Crystal, Symmetry, System, Theory, Result, measured
Na2TeO3, P21/c, -, G₀W₀@r2SCAN, theoretical difference between the direct and fundamental G0W0 band gaps without excitonic effects 0.06 eV, -
CoPd7Ga4, Pm, "double counting: fixed, bands: pbesol, kelvin: 600", "PBEsol+DMFT at 600 K with a fixed double counting, paramagnetic", paramagnetic DMFT band gap 0.0 eV; DMFT mass enhancement 2.89; γ_DMFT per f.u. 35.4 mJ/(mol K²); maximum persistent local magnetic moment along one axis in the paramagnetic state (DMFT) 1.40 μ_B; highest DMFT-calculated instantaneous local moment along the quantization axis 1.78 μ_B, -
ZrO2, P4/n, -, r²SCAN, ρ_calc 6.23 g cm⁻³; formation energy with respect to competing phases 48 meV/atom; cohesive energy 7.48 eV atom⁻¹, "ZrO2 (baddeleyite, P21/c): density 5.826 g/cm³; ZrO2 (phase not stated): cohesive energy 7.7 eV per atom (heat of atomization, solid oxide)"
ordered Ge0.75Si0.25O2, C2/m, -, r²SCAN, magnetic moment 0.00 Bohr magnetons per atom, -
Mo2O5, C2/c, -, r2SCAN+rVV10, magnetic moment 0.00 Bohr magnetons per atom, -
LaSc3Si3, P63/mmc, -, r²SCAN, V/N 21.8 Å³/atom, -
NiPo, P4/nmm, -, r2SCAN+rVV10, magnetic moment 0.00 Bohr magnetons per atom, -
Sr2YPbN, P4/mmm, -, r2SCAN+rVV10, E_form -0.99 eV atom⁻¹, -
Mn7OsIr2Ga2, P-4m2, -, r2SCAN with spin-orbit coupling in second variation, orbital magnetic moment of the most magnetic atom (r2SCAN) 0.038 μ_B, -
β-TeO3, -, -, r2SCANh, magnetic moment 0.00 Bohr magnetons per atom, -
Cu2HfO4, Imma, -, r²SCAN, ρ_calc 7.65 g cm⁻³; formation energy with respect to competing phases 208 meV/atom; cohesive energy 5.51 eV atom⁻¹; density of states at the Fermi level 0.18 per eV per atom, -
RbLi(NO3)2, P-421m, -, r²SCAN, theoretical band gap 3.94 eV, -